[r2SCAN] SrHg3 [P63/mmc]: temperature coefficient of resistivity at room temperature = 0.34 % per K, 77 K resistivity = 9.8 μΩ·cm, electrical resistivity ρ at room temperature of a 8 nm wire oriented along the most favourable of the three axes = 41 μΩ·cm, electronic mean free path λ at room temperature weighted by contribution to the current = 3.7 nm, Drude scattering time τ at room temperature = 4.3 fs, κel at room temperature from the Wiedemann–Franz relation = 18 W m⁻¹ K⁻¹
[r2SCAN] monoclinic La2CuP2O [C2/m], T/K = 300: wavenumber below which modes carry 50% of the heat in a polycrystal with 100 nm grains = 70 1/cm, wavenumber below which modes carry 90% of the heat in a polycrystal with 100 nm grains = 156 1/cm
[r2SCAN] Na3Sr2TaO6 [C2/m], at 300 K: upper cut-off frequency enclosing 50% of the integrated spectral thermal conductivity κ(ω) = 48 1/cm, upper cut-off frequency enclosing 90% of the integrated spectral thermal conductivity κ(ω) = 146 1/cm
[r²SCAN+U] tetragonal NiScTeO6 [P42nm]: average phonon wavenumber = 390 1/cm, equivalent Debye temperature for the first phonon frequency moment = 747 K, largest phonon band gap = 24 1/cm, ZPE = 72.4 meV per atom, cV(298 K) = 0.505 J/g·K